Computed values

Q: What does DFT-HSE06 give for interstitial H near the SiO2 interfaces with the +c and −c polar faces of 4H-SiC (interface model 3) (C-face (000-1) 4H-SiC/a-SiO2 interface 2, 2.0 Å on the SiO2 side, bonded to 1 C in the +1 state and to 1 C in the -1 state) (remark: one site in one model; includes a wider rearrangement of the stack; its depth differs with its charge; this method missed its lab check; includes rebonding)?
A: The mass-weighted atomic displacement on charge capture or emission, ΔQ (+1/-1) is 18.0 amu^½ Å.

Q: What does RPBE on r2SCAN geometries give for La impurity in hexagonal Re (P63/mmc, #194) (remark: the same calculation in r2SCAN missed its lab check on differences between solutes; may not be converged with the cell's size; this route is in doubt)?
A: The activation energy for vacancy-mediated diffusion at equilibrium, referenced to the most stable site is 3.71 eV.

Task: estimate the r2SCAN+rVV10 result for AlMe2(OiPr) adsorbed on GaN(0001), with OH on three in four of the top Ga atoms and H2O on the rest (non-dissociative adsorption, θ = 0.95 nm⁻²) (remark: not checked against measurements; the slab has an unscreened polarization field; counts from the monomer, though the vapour can be largely dimers; the surface is metastable, as it has a lower form; at best metastable, as a reacted form is lower in r2SCAN+rVV10).
Answer: adsorption energy (negative if bound) -2.18 eV

Task: estimate the r2SCAN + Kubo-Greenwood on PBEsol geometries result for the amorphous phase of Ta60Ti15N25 (melt-and-quench structure, atoms held fixed) (remark: this method missed its lab check on glasses; a learned potential made the glass).
Answer: ρ0 197 micro-ohm cm

Task: estimate the LC-ωPBE-D3(BJ)/SMD//B3LYP-D4 result for the aqueous cleavage of the Si-As bond of SiH2(OH)-AsH2 (a cluster model of arsenic-doped silicon) by HF with H3O⁺ (microsolvated by 3 additional H2O, c(preassociated etchant) = 1 mol/L, associative path) (remark: this method missed its lab check).
Answer: G_rel of the 4th TS (Si–As bond-breaking step, 25 °C, separated reactants as reference) 27.4 kJ/mol and ΔG of the product complex vs. separated reactants (25 °C) -57.3 kJ/mol

Task: estimate the PBEsol + non-self-consistent spin-orbit coupling on rescaled r2SCAN geometries result for a free-standing 2.92 nm thick (111) film of TaN (Fm-3m) (23 atomic layers, both faces Ta-terminated, 300 K, current along [1-21]) (remark: not checked against measurements).
Answer: G_ball/W (ΔEF = -0.2 eV) 31.9 G₀/nm, G_ball/W (ΔEF = -0.1 eV) 32.1 G₀/nm, G_ball/W (ΔEF = +0.1 eV) 32.7 G₀/nm and G_ball/W (ΔEF = +0.2 eV) 34.7 G₀/nm

Q: What does CCSD(T)//ωB97X-D3(BJ) give for gaseous TeH(NEt2) (name: (diethylamido)hydridotellurium) (remark: not checked against measurements)?
A: The vertical ionization energy is 8.23 eV, the adiabatic electron affinity (anion is a weakly bound complex of fragments) is 0.68 eV and the VDE of the anionic complex of weakly interacting fragments is 2.35 eV.

Task: estimate the DFT-HSE06 result for the Hf_{Si}-S_{O} complex in α-quartz SiO2 (P3221, #154) (most stable geometry for each charge state) (remark: not checked against measurements).
Answer: relaxation volume ΔV_rel of the 0 charge state 45.8 Å^3, slope of the defect formation energy versus biaxial strain in the (001) plane (tensile positive) for charge state 0 -175 meV/%, minimum ∂E_form/∂ε over orientations, uniaxial tension along [100] with lateral relaxation, charge state 0 -121 meV/% and strain derivative of the defect formation energy for uniaxial stress along [100] (tensile strain positive), charge state 0, maximum over defect orientations -17 meV/%